Simulation summary

compound	system	method	remark	result
thermal ALD of Ni onto the Ni(111) surface, NiCp(NO) pulse then HCHO pulse	doses: 10 Pa for 2 s then 100 Pa for 10 s, with 5 s purges	a mean-field microkinetic model on r2SCAN+rVV10//rev-vdW-DF2 (worse than guessing on published processes)	this model missed its lab check; the model has no sink for the precursor's carbon, so any that stays limits growth; self-limited growth, with solid C favoured	net Ni deposition per ALD cycle at 200 °C 3.5 atoms/nm²; net Ni deposition per ALD cycle at 300 °C 1.1 atoms/nm²; net Ni deposition per ALD cycle at 400 °C 0.17 atoms/nm²
thermal ALD of Ni2Si on Ni-terminated δ-Ni2Si(100) (axes b < a < c) from Ni(iPr-amd)2, then Si2H6	doses: 10 Pa for 2 s then 100 Pa for 10 s, with 5 s purges, iPr-amd: N,N'-diisopropylacetamidinate	a mean-field microkinetic model on optB88-vdW//rev-vdW-DF2 (worse than guessing on published processes)	this model missed its lab check; growth from the precursor alone may be false; the model has no sink for the precursor's carbon, so any that stays limits growth; saturation is unsure, as dense layers rebuild the surface; no growth of Ni2Si, with solid C favoured; that may be false, as this functional puts deposition too far uphill	net Ni deposition per ALD cycle at 100 °C 0.075 atoms/nm²; net Si deposition per ALD cycle at 100 °C 0.15 atoms/nm²